Computed values

C at the coincidence interface of Ru(0001) with N-terminated WC-type TaN(0001) (most stable site, one solute atom per 1.01 nm², matched at 16:13 surface cells, rotated by 13.9°, TaN strained by 2.2% and 2.2%) was studied in r2SCAN meta-GGA (remark: an idealized interface, with no sites tried inside the TaN), where its distance from the C solute to the nearest Ru atom equals 1.96 angstrom, its Bader charge of solute C equals -0.84 e and its Voronoi polyhedral volume of the C solute atom equals 8.2 Å³.
Within r2SCAN meta-GGA, C at the coincidence interface of Mo(110) with Ru(0001) (most stable site, one solute atom per 1.05 nm², matched at 15:16 surface cells, rotated by 24.7°, Ru strained by 3% and 0.9%) (remark: an idealized interface, with no sites tried inside the Ru) is found to have a distance from the C solute to the nearest Ru atom of 1.97 angstrom, a distance from the C solute to the nearest Mo atom of 2.07 angstrom, a Bader charge of solute C of -1.13 e and a Voronoi polyhedral volume of the C solute atom of 9.4 Å³.
Within r2SCAN meta-GGA, C at the (10-11)[1-210] symmetric tilt grain boundary of hcp Ru (most stable site, one solute atom per 0.66 nm²) is found to have a distance from the C solute to the nearest Ru atom of 1.99 angstrom, a Bader charge of solute C of -0.86 e and a Voronoi polyhedral volume of the C solute atom of 8.7 Å³.